formula  system  functional  remark  log₁₀ of the upper-bound high-pressure-limit rate coefficient in s⁻¹ at 200 °C  log₁₀ of the upper-bound high-pressure-limit rate coefficient in s⁻¹ at 300 °C  log₁₀ of the upper-bound high-pressure-limit rate coefficient in s⁻¹ at 400 °C
the gas-phase reaction [B(SiH3)3]2 → 2 B(SiH3)3  -  a collision-limit estimate on r²SCAN-D4//PBE0-D3(BJ)  not checked against measurements  -3.8  0.6  3.6
gas-phase reaction Fe(acac)3 → Fe(acac)2 + acac  acac: acetylacetonato  a collision-limit estimate on PBE0-D3(BJ)  not checked against measurements; a ground state's spin is unsure  -1.9  2.0  4.7